Relaxed structures from a DFT study of interstitial Na at the coherent twin boundary on (111) in BP (F-43m); a rotation twin

They can include metastable forms, forms that only their symmetry keeps from distorting, and reference structures, such as a clean host or a free molecule. Many lattices were held, and may come from another functional. Learned potentials proposed many of the starting structures, and made any amorphous part.

A periodic cell with the fault and a point defect at one site (168 B, 1 Na and 168 P atoms, charge +1), relaxed in r2SCAN:
337
Lattice="9.6139 -5.5506 0 0 11.1011 0 0 0 36.678" pbc="T T T"
P 8.01 -2.776 1.921
P 0.004 0.003 1.914
P 3.2 -0.012 1.91
P 6.409 -0.012 1.91
P 9.605 0.003 1.914
P 1.589 2.778 1.91
P 4.805 2.774 1.922
P 8.02 2.778 1.91
P 3.193 5.557 1.91
P 6.416 5.557 1.91
P 1.6 8.325 1.921
P 4.804 8.317 1.914
B 3.189 1.842 2.545
B 6.42 1.842 2.546
B 4.805 4.64 2.545
B 6.409 -3.699 2.579
B 9.61 -3.701 2.58
B 4.805 -0.938 2.565
B 8.01 -0.928 2.579
B 1.589 4.631 2.565
B 8.02 4.631 2.565
B 0 7.401 2.579
B 3.201 7.402 2.579
B 1.6 10.173 2.579
P 6.416 -3.697 4.546
P 9.603 -3.695 4.546
P 4.804 -0.992 4.524
P 8.008 -0.936 4.546
P 3.125 1.804 4.484
P 6.484 1.805 4.485
P 1.543 4.657 4.524
P 4.804 4.714 4.485
P 8.065 4.657 4.525
P 0.006 7.406 4.546
P 3.192 7.404 4.546
P 1.601 10.165 4.546
B 8.014 -4.613 5.211
B 6.416 -1.862 5.211
B 9.598 -1.853 5.211
B 4.804 0.801 5.165
B 1.568 0.906 5.209
B 8.041 0.906 5.209
B 3.097 3.761 5.165
B 6.512 3.76 5.165
B 1.595 6.487 5.211
B 4.805 6.512 5.209
B 0.011 9.248 5.211
B 3.193 9.239 5.211
Na 4.804 2.773 5.872
P 8.021 -4.615 7.178
P 6.411 -1.867 7.178
P 9.596 -1.847 7.178
P 4.805 0.83 7.241
P 1.601 0.924 7.178
P 8.009 0.925 7.179
P 3.121 3.747 7.241
P 6.488 3.746 7.241
P 1.588 6.486 7.178
P 4.804 6.474 7.179
P 3.198 9.234 7.178
P 0.013 9.255 7.178
B 8.009 -2.776 7.839
B 0.001 0.001 7.839
B 9.608 0.001 7.839
B 1.6 8.325 7.839
B 4.805 8.321 7.839
B 3.182 -0.03 7.857
B 6.428 -0.03 7.857
B 1.565 2.771 7.857
B 8.045 2.771 7.857
B 3.187 5.582 7.857
B 6.422 5.582 7.857
B 4.804 2.774 7.971
P 8.009 -2.776 9.829
P 3.195 -0.008 9.841
P 6.414 -0.008 9.842
P 9.612 -0.002 9.829
P 1.591 2.772 9.841
P 8.018 2.772 9.842
P 9.61 5.549 9.828
P 3.2 5.559 9.842
P 6.409 5.559 9.842
P 1.6 8.325 9.828
P 4.804 8.326 9.829
P 4.805 2.774 9.896
B 8.012 -4.624 10.492
B 6.407 -1.856 10.492
B 9.607 -1.85 10.492
B 1.595 0.921 10.493
B 4.804 0.911 10.503
B 8.013 0.921 10.494
B 3.191 3.706 10.503
B 6.417 3.706 10.503
B 1.596 6.477 10.492
B 4.804 6.48 10.493
B 3.201 9.245 10.492
B 0.002 9.251 10.492
P 8.011 -4.625 12.451
P 6.407 -1.854 12.451
P 9.609 -1.85 12.451
P 1.599 0.923 12.452
P 4.805 0.918 12.459
P 8.011 0.923 12.453
P 3.197 3.703 12.459
P 6.412 3.703 12.459
P 1.598 6.476 12.451
P 4.805 6.476 12.452
P 3.202 9.247 12.451
P 0 9.251 12.451
B 9.612 -3.7 13.103
B 4.804 -0.931 13.105
B 8.008 -0.927 13.103
B 3.201 1.849 13.102
B 6.408 1.848 13.102
B 9.611 1.85 13.102
B 1.595 4.627 13.105
B 4.804 4.626 13.102
B 8.013 4.627 13.105
B 3.201 7.399 13.102
B 6.408 7.399 13.102
B 1.601 10.175 13.103
P 9.612 -3.701 15.064
P 4.805 -0.928 15.065
P 8.009 -0.926 15.064
P 3.202 1.849 15.064
P 6.407 1.849 15.064
P 9.611 1.85 15.064
P 1.598 4.625 15.065
P 4.805 4.625 15.064
P 8.011 4.625 15.065
P 3.202 7.399 15.063
P 6.407 7.399 15.063
P 1.6 10.175 15.064
B 8.009 -2.776 15.714
B 3.202 -0.002 15.714
B 6.406 -0.002 15.714
B 9.61 -0.001 15.715
B 1.599 2.774 15.714
B 4.804 2.774 15.713
B 8.009 2.774 15.714
B 3.201 5.549 15.714
B 6.407 5.549 15.714
B 9.612 5.55 15.715
B 1.6 8.325 15.714
B 4.804 8.323 15.715
P 8.009 -2.776 17.675
P 3.203 -0.001 17.675
P 6.407 -0.001 17.675
P 9.611 -0.001 17.675
P 1.6 2.774 17.675
P 4.805 2.774 17.674
P 8.009 2.774 17.675
P 3.202 5.549 17.675
P 6.407 5.55 17.675
P 9.612 5.55 17.675
P 1.6 8.325 17.675
P 4.805 8.324 17.675
B 6.407 -1.852 18.325
B 9.611 -1.851 18.325
B 1.6 0.924 18.326
B 4.805 0.924 18.325
B 8.009 0.924 18.326
B 3.202 3.699 18.325
B 6.407 3.699 18.325
B 9.612 3.699 18.326
B 1.6 6.475 18.325
B 4.805 6.474 18.326
B 8.009 6.475 18.326
B 3.202 9.25 18.325
P 6.407 -1.851 20.286
P 9.612 -1.851 20.286
P 1.6 0.924 20.286
P 4.805 0.924 20.286
P 8.009 0.924 20.286
P 3.202 3.699 20.286
P 6.407 3.699 20.286
P 9.612 3.699 20.286
P 1.6 6.475 20.286
P 4.805 6.474 20.286
P 8.009 6.474 20.286
P 3.202 9.25 20.286
B 9.612 -3.702 20.937
B 4.805 -0.926 20.937
B 8.009 -0.926 20.937
B 3.202 1.849 20.937
B 6.407 1.849 20.937
B 9.611 1.849 20.937
B 1.6 4.624 20.937
B 4.805 4.624 20.937
B 8.009 4.624 20.937
B 3.202 7.4 20.937
B 6.407 7.399 20.937
B 1.6 10.175 20.937
P 9.612 -3.701 22.897
P 4.805 -0.926 22.897
P 8.01 -0.926 22.897
P 3.203 1.849 22.897
P 6.407 1.849 22.897
P 9.612 1.849 22.897
P 1.6 4.624 22.897
P 4.805 4.624 22.897
P 8.01 4.624 22.897
P 3.203 7.4 22.897
P 6.407 7.4 22.897
P 1.6 10.175 22.897
B 8.009 -2.777 23.548
B 3.203 -0.001 23.548
B 6.407 -0.001 23.548
B 9.612 -0.001 23.548
B 1.6 2.774 23.548
B 4.805 2.774 23.548
B 8.01 2.774 23.548
B 3.203 5.549 23.548
B 6.407 5.549 23.548
B 9.612 5.549 23.548
B 1.6 8.325 23.548
B 4.805 8.325 23.548
P 8.01 -2.776 25.507
P 3.203 -0.001 25.507
P 6.407 -0.001 25.506
P 9.612 -0.001 25.507
P 1.6 2.774 25.507
P 4.805 2.774 25.507
P 8.01 2.774 25.507
P 3.203 5.549 25.506
P 6.407 5.549 25.507
P 9.612 5.549 25.506
P 1.6 8.325 25.507
P 4.805 8.325 25.507
B 6.407 -1.851 26.16
B 9.612 -1.851 26.16
B 1.6 0.924 26.16
B 4.805 0.924 26.159
B 8.009 0.924 26.16
B 3.203 3.699 26.16
B 6.407 3.699 26.16
B 9.612 3.699 26.16
B 1.6 6.474 26.16
B 4.805 6.474 26.16
B 8.009 6.474 26.16
B 3.203 9.25 26.16
P 6.407 -1.851 28.143
P 9.612 -1.851 28.143
P 1.6 0.924 28.143
P 4.805 0.924 28.142
P 8.009 0.924 28.143
P 3.203 3.699 28.142
P 6.407 3.699 28.143
P 9.612 3.699 28.143
P 1.6 6.474 28.143
P 4.805 6.474 28.143
P 8.009 6.474 28.143
P 3.203 9.25 28.143
B 8.01 -2.776 28.8
B 3.203 -0.001 28.8
B 6.407 -0.001 28.8
B 9.612 -0.001 28.8
B 1.601 2.774 28.8
B 4.805 2.774 28.8
B 8.01 2.774 28.8
B 3.203 5.549 28.8
B 6.407 5.549 28.8
B 9.612 5.549 28.8
B 1.6 8.325 28.8
B 4.805 8.325 28.8
P 8.009 -2.776 30.756
P 3.203 -0.001 30.756
P 6.407 -0.001 30.757
P 9.612 -0.001 30.757
P 1.6 2.774 30.756
P 4.805 2.774 30.756
P 8.009 2.774 30.757
P 3.202 5.549 30.757
P 6.407 5.549 30.757
P 9.612 5.549 30.757
P 1.6 8.325 30.756
P 4.805 8.325 30.757
B 9.612 -3.701 31.408
B 4.805 -0.926 31.409
B 8.009 -0.926 31.408
B 3.203 1.849 31.409
B 6.407 1.849 31.409
B 9.612 1.849 31.408
B 1.6 4.624 31.409
B 4.805 4.624 31.409
B 8.009 4.624 31.409
B 3.202 7.399 31.408
B 6.407 7.399 31.408
B 1.601 10.175 31.408
P 9.612 -3.701 33.367
P 4.805 -0.927 33.369
P 8.009 -0.926 33.367
P 3.203 1.849 33.368
P 6.407 1.849 33.368
P 9.611 1.85 33.367
P 1.6 4.625 33.369
P 4.805 4.624 33.368
P 8.01 4.625 33.369
P 3.202 7.399 33.367
P 6.407 7.399 33.367
P 1.601 10.175 33.367
B 8.011 -4.626 34.02
B 6.407 -1.853 34.02
B 9.611 -1.85 34.02
B 1.601 0.924 34.02
B 4.805 0.924 34.022
B 8.009 0.924 34.02
B 3.203 3.699 34.022
B 6.407 3.699 34.022
B 1.599 6.475 34.02
B 4.805 6.474 34.02
B 3.203 9.249 34.02
B -0.001 9.251 34.02
P 8.012 -4.625 35.979
P 6.407 -1.855 35.979
P 9.609 -1.85 35.979
P 1.601 0.925 35.979
P 4.804 0.923 35.982
P 8.008 0.925 35.979
P 3.201 3.7 35.982
P 6.408 3.7 35.982
P 1.597 6.476 35.979
P 4.804 6.473 35.979
P 3.202 9.247 35.979
P 0 9.252 35.979
B 8.009 -2.776 36.637
B 0.001 0.001 36.633
B 3.202 -0.006 36.631
B 6.407 -0.006 36.631
B 9.608 0.001 36.633
B 1.596 2.776 36.631
B 4.805 2.774 36.638
B 8.014 2.776 36.631
B 3.198 5.552 36.631
B 6.411 5.552 36.631
B 1.6 8.325 36.637
B 4.805 8.321 36.633
